Computed values

SevenNet-l3i5 (machine-learned potential) predicts that PbSr3S4 (#123) has a formation energy of -1.8 eV atom⁻¹.
r2SCAN meta-GGA gives Mg2CdZnO4 (P-4m2) (-1% uniaxial strain along [001]) a volume of 13 Å³/atom.
HSE06 hybrid DFT predicts that SrIrGe2 (#166) has a lowest optical-branch frequency at the BZ center (negative for an imaginary mode) of -53.06 cm⁻¹.
DFT (PBEsol) predicts that Cs3CuF6 (#2) (pressurized to 4 GPa) has a lowest optical-branch frequency at the BZ center (negative for an imaginary mode) of 46.56 cm⁻¹.
HSE06 hybrid DFT predicts that MoNi2Al (#123) ([110], [001] shear strain component = +4.5%) has a computed band-gap energy of 0.0 eV.
DFT (PBEsol) gives Ir4CuAl3 (#123) (remark: without LO-TO splitting) a highest optical phonon frequency at Γ of 428 cm⁻¹.
HISS+SOC predicts that TaAlC2 (P4/mmm) has a density of electronic states g(E) within roughly 0.2 eV on either side of the Fermi level of 0.114 states/eV per atom.
r2SCAN meta-GGA predicts that FeSi-type ruthenium monosilicide ((111) plane strained biaxially by -2%) (remark: without LO-TO splitting) has a highest optical phonon frequency at Γ of 469 cm⁻¹.
rVV10 predicts that Al4Te3SeAt4 (P1) (at 2 GPa) has a lowest optical-branch frequency at the BZ center (negative for an imaginary mode) of 28.61 cm⁻¹.
DFT-LDA gives SnGeSi4 (Imm2) (at 0.5 GPa) a computed band-gap energy of 0.2 eV.
HSE06 hybrid DFT gives HfTaAsP (#186) a density of electronic states g(E) within roughly 0.2 eV on either side of the Fermi level of 0.329 states/eV per atom.
r²SCAN-L gives Ni2AuGa (#123) ((001) plane strained biaxially by +2.4%) a density of electronic states g(E) within roughly 0.2 eV on either side of the Fermi level of 0.375 states/eV per atom, an average Fermi velocity of 2.760 10⁵ m/s, an energy relative to the unstrained structure of 5.774 meV atom⁻¹ and a mean in-plane stress σ_∥ (positive = tensile) of 3.385 GPa.
r2SCAN meta-GGA gives Sr2PtZn3 (#166) a ρ of 7.443 g cm⁻³, a mean nearest-neighbor separation of 2.959 Å, a cell parameter a of 5.582 Å, a cell parameter along the c axis of 14.05 Å and a ⟨d_NN⟩ (Zn site, 6-fold coordination) of 2.808 Å.
TASK gives Sr2MgB2S6 (C2/m) an electron effective mass of 0.87 m₀.
PET-MAD-S 1.6 (machine-learned potential) predicts that K4AuCl3 (#221) has a formation energy of -1.7 eV atom⁻¹.
r2SCAN meta-GGA gives MgHgZn3S5 (#160) (in the unit cell of CdHgZn3S5) a mean nearest-neighbor separation of 2.384 Å and a ⟨d_NN⟩ (Mg site, 4-fold coordination) of 2.446 Å.